1. a-HfO2 (6.7 OH/nm²), reaction O-H* + MoCl5 → O-MoCl4* + HCl at a full inhibitor layer of acetylacetone (enol) (bound by Hacac + OH* → C5H7O2* + H2O; 3.3 per nm²), A = 1.19 nm² per cell: optB88-vdW//r2SCAN+rVV10 (remark: not checked against measurements; a product has no bond to the surface, and might desorb; a surface atom is drawn up, over an unknown barrier; one patch of a glass that a learned potential made) ΔE_rxn (separated reactants → adsorbed products) -1.26 eV, reaction energy from the separated reactants to the separated products -1.05 eV